Calculated properties

## ordered HgS0.5Te0.5 (P4/nmm, no. 129), at 3 GPa
PBEsol results
density of states within about 0.2 eV of the Fermi level: 0.463 states/eV per atom